HSE predicts that a regular As-As bond with 2 added F atoms near the Al2O3/As-terminated In0.5Ga0.5As(001) interface (in the In0.5Ga0.5As, 1.2 Å away from interface 1 with Al2O3, top (001) face, arsenic termination) (remark: one site in one model; the passivant doesn't stay bonded at the defect; the defect moves or rebonds away from this site; includes a wider rearrangement of the stack; not checked against measurements) has a binding energy (positive if bound) relative to 2 separate atoms of interstitial F 8.6 Å into the In0.5Ga0.5As (Fermi level at the VBM of In0.5Ga0.5As) of 4.07 eV, a binding energy (positive if bound) relative to 2 separate atoms of interstitial F 8.6 Å into the In0.5Ga0.5As (Fermi level at mid-gap of In0.5Ga0.5As) of 3.81 eV and a binding energy (positive if bound) relative to 2 separate atoms of interstitial F 8.6 Å into the In0.5Ga0.5As (Fermi level at the CBM of In0.5Ga0.5As) of 3.30 eV.